At the HSE06 level, hexagonal La3CuTiS7 (P6_3) shows a ρ of 4.543 g/cm^3, a nearest-neighbor distance averaged over all atoms of 2.410 Å, a lattice parameter along the a axis of 10.36 Å, a cell length c of 5.924 Å and a mean distance d_avg of the 4 nearest atoms from the Ti site of 2.245 Å.